Compound, Space group, System, Functional, Remark, Formation energy with the Fermi level at midgap [eV]
orthorhombic Mg3Nb2O8, No. 64, "H_{i}, growth conditions giving the lowest defect formation energy", r²SCAN with HSE06 band edges, -, 0.07
Ag2VO2(AsO4), P-1, "Si on As's site, in the growth that favours it most", r²SCAN with HSE06 band edges, -, 1.15
tetragonal Mg2CdZnO4, No. 121, "Mg_{Zn}, growth conditions giving the lowest defect formation energy", r²SCAN with HSE06 band edges, -, 0.18
trigonal MgZnSeS, No. 156, "Li_{Mg}, growth conditions giving the lowest defect formation energy", r²SCAN with HSE06 band edges, further charges may be stable, 0.18
monoclinic SrGa2Ge2O8, No. 14, "N_{O}, 4e position (0.26, 0.63, 0.0), grown under conditions most conducive to this defect", r²SCAN with HSE06 band edges, -, 2.92
2H-MoSeS, No. 186, "Se_{i}, growth conditions giving the lowest defect formation energy", r²SCAN+rVV10 with HSE06 band edges, -, 3.81
3C-GaP, -, "V_{P}, growth conditions giving the lowest defect formation energy", r²SCAN with HSE06 band edges, further charges may be stable, 2.89
triclinic Ba(PF6)F, No. 2, "Li_{i}, growth conditions giving the lowest defect formation energy", r²SCAN with HSE06 band edges, further charges may be stable, 0.58
tetragonal SrLa2S2F4, No. 139, "Zr_{La}, growth conditions giving the lowest defect formation energy", r²SCAN with HSE06 band edges, further charges may be stable, 0.13
SrGa2As2, P2/m, "Te on As's site, site 2n at 0.26 0.5 0.53, in the growth that favours it most", r²SCAN with HSE06 band edges, -, 1.53
monoclinic Be2Si2As3P, No. 5, "V_{As}, 4c position, (x, y, z) = (0.25, 0.26, 0.77), growth chemical potentials minimizing the defect's E_form", r²SCAN with HSE06 band edges, -, 2.67
tetragonal Ag2CdSnS4, No. 121, "Ag_{Cd}, growth conditions giving the lowest defect formation energy", r²SCAN+rVV10 with HSE06 band edges, -, 0.33
CsCdP3O9, Pnma, "Cs vacancy, in the growth that favours it most", r²SCAN with HSE06 band edges, further charges may be stable, -0.12
15R-ZnS, -, "H_{i}, growth conditions giving the lowest defect formation energy", r²SCAN with HSE06 band edges, -, 2.16
orthorhombic CdZnS2, No. 26, "S_{Zn}, growth conditions giving the lowest defect formation energy", r²SCAN with HSE06 band edges, further charges may be stable, 2.08
H-type La2Si2O7, No. 2, "C_{O}, 2i site at (0.3, 0.9, 0.98), under the growth conditions most favorable for the defect", r²SCAN with HSE06 band edges, further charges may be stable, 3.53